Calculations on Cd3ZnS3Te (P3m1) (+1% strain applied along the [11-20] axis) with PBEsol yield an atomic volume of 26 A^3/atom.